{"formula": "Nb4RuRhAl6", "sg": "P-3m1", "xc": "LDA (VWN)", "remark": "doubtful: the average over energy may be far from the value at the Fermi level itself, and can even change the other way", "density of states within about 0.4 eV of the Fermi energy [states/eV per atom]": 0.617}
{"formula": "ZrIn2Ga", "sg": "P4/mmm", "case": "neutral In vacancy, 32-atom cell", "xc": "HSE06", "density of states within about 0.4 eV of the Fermi energy [states/eV per atom]": 0.395}
{"formula": "Ta2NbMoSe8", "sg": "Imm2", "case": "neutral Ta_{i}, supercell size: 24 atoms", "xc": "HSE06", "remark": "doubtful: the cells may differ in a second way, such as a distortion that only some of them made, so their differences needn't come from the stated change", "density of states within about 0.4 eV of the Fermi energy [states/eV per atom]": 0.307}
{"formula": "CrIr3", "sg": "Pmmn", "case": "neutral Ir vacancy (site 2 of 2), 32-atom cell", "xc": "r2SCAN", "density of states within about 0.4 eV of the Fermi energy [states/eV per atom]": 0.873}
{"formula": "WRh5", "sg": "P-62m", "case": "neutral Rh vacancy (next to 9 Rh and 3 W), 36-atom cell", "xc": "HSE06", "density of states within about 0.4 eV of the Fermi energy [states/eV per atom]": 0.718}
{"formula": "ZrRh3Zn2", "sg": "P-3m1", "case": "Hf_{Zr}, 1 out of 6", "xc": "r2SCAN", "density of states within about 0.4 eV of the Fermi energy [states/eV per atom]": 0.349}
{"formula": "Mg3Y3PdAuCu", "sg": "P3", "xc": "HISS", "density of states within about 0.4 eV of the Fermi energy [states/eV per atom]": 0.622}
{"formula": "HfZr4C5", "sg": "I4/mmm", "case": "neutral C vacancy (next to 4 Hf and 2 Zr), 50-atom cell", "xc": "HSE06", "density of states within about 0.4 eV of the Fermi energy [states/eV per atom]": 0.103}
{"formula": "Sc26CdN27", "sg": "Fm-3m", "xc": "r²SCAN+rVV10", "density of states within about 0.4 eV of the Fermi energy [states/eV per atom]": 0.133}
{"formula": "Ti10Al3Sb3", "sg": "P-62m", "case": "neutral Sb vacancy, 32-atom cell", "xc": "HSE06", "density of states within about 0.4 eV of the Fermi energy [states/eV per atom]": 0.625}
{"formula": "TaSn2S2Se4", "sg": "P3m1", "case": "neutral V_{Ta}, supercell size: 36 atoms", "xc": "r2SCAN", "density of states within about 0.4 eV of the Fermi energy [states/eV per atom]": 0.214}
{"formula": "CaPd2Sn", "sg": "P6_3/mmc", "case": "Zn_{Sn}, 1 out of 8", "xc": "PBEsol", "density of states within about 0.4 eV of the Fermi energy [states/eV per atom]": 0.487}
{"formula": "WIr2Rh", "sg": "Amm2", "xc": "HSE12", "density of states within about 0.4 eV of the Fermi energy [states/eV per atom]": 0.442}
{"formula": "La5Pd2Al", "sg": "Fmmm", "case": "Pb substituting for Al, 1 in 4", "xc": "HSE06", "density of states within about 0.4 eV of the Fermi energy [states/eV per atom]": 0.867}
{"formula": "NbWGe2Si2", "sg": "P4mm", "case": "neutral Nb vacancy, 24-atom cell", "xc": "r2SCAN", "density of states within about 0.4 eV of the Fermi energy [states/eV per atom]": 0.337}
{"formula": "TaW3S7Te", "sg": "P3m1", "case": "I_{S} (site 4 of 7), 1 out of 28", "xc": "MS0", "density of states within about 0.4 eV of the Fermi energy [states/eV per atom]": 0.279}
{"formula": "SrGe2P2", "sg": "R-3m", "case": "S_{P}, 1 out of 14", "xc": "MS0", "density of states within about 0.4 eV of the Fermi energy [states/eV per atom]": 0.185}
{"formula": "CsNi2F6", "sg": "I41/amd", "case": "neutral F vacancy, 36-atom cell", "xc": "r2SCAN", "density of states within about 0.4 eV of the Fermi energy [states/eV per atom]": 0.253, "spin polarization P close to the Fermi level [%]": 34.88, "total spin moment per cell [Bohr magnetons]": 13, "maximum local spin moment [Bohr magnetons]": 1.534}
{"formula": "TiTaV2Ge2", "sg": "P4mm", "case": "Sc substituting for Ta, 1 in 4", "xc": "HSE06", "density of states within about 0.4 eV of the Fermi energy [states/eV per atom]": 0.333}
{"formula": "HfTiNi2Si2", "sg": "Pmn2_1", "case": "neutral V_{Ni} (12-fold site), supercell size: 24 atoms", "xc": "PBEsol", "density of states within about 0.4 eV of the Fermi energy [states/eV per atom]": 0.560}
{"formula": "Cu3Zn", "sg": "C2/m", "case": "neutral V_{Zn}, supercell size: 32 atoms", "xc": "LDA", "density of states within about 0.4 eV of the Fermi energy [states/eV per atom]": 0.275}
{"formula": "BaIrGa2", "sg": "P6_3/mmc", "case": "Pb_{Ga}, 1 out of 16", "xc": "vdW-DF3-opt2", "density of states within about 0.4 eV of the Fermi energy [states/eV per atom]": 0.692}
{"formula": "UCuSb", "sg": "P6_3/mmc", "xc": "LDA", "density of states within about 0.4 eV of the Fermi energy [states/eV per atom]": 1.635, "spin polarization P close to the Fermi level [%]": 28.97, "maximum local spin moment [Bohr magnetons]": 1.833}
{"formula": "FeNi4Zn3", "sg": "P4/mmm", "case": "Pt substituting for Ni (next to 4 Ni and 8 Zn), 12.5% Pt", "xc": "r2SCAN", "density of states within about 0.4 eV of the Fermi energy [states/eV per atom]": 0.479, "spin polarization P close to the Fermi level [%]": -34.90, "total spin moment per cell [Bohr magnetons]": 7.624, "maximum local spin moment [Bohr magnetons]": 3.046}
{"formula": "Zr2VFe3", "sg": "R-3m", "case": "Pt_{Fe}, 1 out of 12", "xc": "TM", "remark": "doubtful", "density of states within about 0.4 eV of the Fermi energy [states/eV per atom]": 0.923, "spin polarization P close to the Fermi level [%]": -14.82, "total spin moment per cell [Bohr magnetons]": 6.301, "maximum local spin moment [Bohr magnetons]": 1.001}
{"formula": "ThRh4B4", "sg": "P42/nmc", "case": "Ba substituting for Th, 1 in 4", "xc": "HSEsol", "density of states within about 0.4 eV of the Fermi energy [states/eV per atom]": 0.323}
{"formula": "Ca2Rh3As", "sg": "R-3m", "xc": "HISS", "density of states within about 0.4 eV of the Fermi energy [states/eV per atom]": 0.351}
{"formula": "Sc3ZrSn2", "sg": "P-4m2", "case": "Hf substituting for Zr, 1 in 4", "xc": "LDA", "density of states within about 0.4 eV of the Fermi energy [states/eV per atom]": 0.906}
{"formula": "La3NiAl3Ge2", "sg": "P-62m", "xc": "v2-sregTM", "density of states within about 0.4 eV of the Fermi energy [states/eV per atom]": 0.505}
{"formula": "TaNb2CN2", "sg": "P3m1", "xc": "HISS", "density of states within about 0.4 eV of the Fermi energy [states/eV per atom]": 0.225}
{"formula": "LaPdNiSb2", "sg": "P4/nmm", "case": "neutral Ni vacancy, 30-atom cell", "xc": "HISS", "density of states within about 0.4 eV of the Fermi energy [states/eV per atom]": 0.335}
{"formula": "Hf3Zr3GaBi2", "sg": "P-62m", "case": "neutral V_{Zr}, supercell size: 27 atoms", "xc": "r²SCAN+rVV10", "density of states within about 0.4 eV of the Fermi energy [states/eV per atom]": 0.537}